Simulation summary

Task: estimate the ωB97M-V//ωB97X-D3(BJ) result for the gas-phase dissociation TeO2F⁺ (rearranged) → TeO2 + F⁺ (remark: not checked against measurements; unsure, as CCSD(T) disagrees).
Answer: dissociation energy at 0 K 10.10 eV

Q: What does one-shot HSE06 on r2SCAN+rVV10 orbitals and geometries give for a freestanding (211)-oriented antipolar Pbca ZrO2 thin film with a thickness of 2 cation layers (bare slab, Miller indices for a 10.1 × 5.3 × 5.1 Å cell) (remark: not checked against measurements)?
A: The energy of the crystal that it was cut from relative to the bulk monoclinic (P21/c) phase is 54.5 meV per cation.

Task: estimate the LAK result for the Li-Au-Sn compound Li2AuSn2 [I4_1/amd] (crystal structure from r2SCAN).
Answer: mean Fermi velocity 8.74 ×10⁵ m/s

Q: What does PBEsol on r2SCAN geometries give for Cu diffusion via vacancies in Ta2AlC (tantalum aluminum carbide) [P6_3/mmc] (substituting for Al, as a complex with a vacant Al site) (remark: the same calculation in r2SCAN missed its lab check)?
A: The activation energy of diffusion at a fixed vacancy concentration is 0.81 eV.